Computed values

Formula & Case & Method & Remark & Initial-state In 1s core-level binding energy shift relative to the In average in the defect-free film [eV] & Defect-induced initial-state shift in the In 1s binding energy of the same atom [eV] \\
\hline
InGaZnO$_{4}$ in a low-density amorphous state at 5.24 g/cm³ & In atom (bonded to 6 O; 3.60 Å from the defect) at interstitial H (charge -1; as H on metal; nearest metals Ga at 1.6 Å, Zn at 1.8 Å, Ga at 3.0 Å, Zn at 3.2 Å and Ga at 3.3 Å) & r²SCAN & not checked against measurements; a learned potential made the glass; usually not the lowest form at this charge; without the cell's charged background, about 0.2 eV higher per unit of positive charge; with the core hole its sign may differ & -0.50 & 0.07 \\